monoclinic zirconium(IV) oxide, complex formed by a N dopant on an O site and a Ti dopant on a Zr site, charge +2, spin 1/2, on the O site with 3 Zr at a mean 2.09 Å, about C1 symmetry, nucleus: Zr with 7 O at 2.02 to 2.29 Å, 3.07 Å from the atom with the most spin
functional: r²SCAN on HSE06 geometries
remark: not checked against measurements; the sign means little, as η is near 1
quadrupolar coupling constant of ⁹¹Zr: 28.0 MHz

HfZrO4 (hafnium zirconate) (Pc), complex formed by a La dopant on a Hf site and a Mg dopant on a Hf site, polar orthorhombic phase, Hf and Zr in alternate (001) planes, charge 0, spin 1/2, about C1 symmetry, nucleus: Zr with 7 O at 2.05 to 2.27 Å, 2.09 Å from the atom with the most spin
functional: HSE06
remark: a lower, rearranged state exists
quadrupolar coupling constant of ⁹¹Zr: 24.7 MHz
asymmetry parameter η: 0.89
N↑ − N↓ in the atom's Voronoi cell: -0.015 electrons
spin-up minus spin-down s occupation in the atom's PAW sphere: -0.003 electrons
spin-up minus spin-down p occupation in the atom's PAW sphere: -0.001 electrons
N_d↑ − N_d↓ in the atom's PAW sphere: -0.011 electrons